DFT results

Q: What does r2SCAN meta-GGA give for orthorhombic MgIrO4 (Pnc2) (at 300 K)?
A: The median speed of the phonons responsible for heat conduction along the easiest heat-flow direction is 2.7 km s⁻¹ and the median phonon scattering time for heat-carrying modes in the direction of best heat conduction is 18 ps.